Calculated properties

## Cs2Zn3S4 (C222), anion: S
r2SCAN+rVV10 results
energy change on hydrolysis to give H2S: 0.31 eV per H₂O

## CsMnFeAs2 (P4_2/mmc)
r²SCAN results
magnetic moment per atom: 0.0 μ_B/atom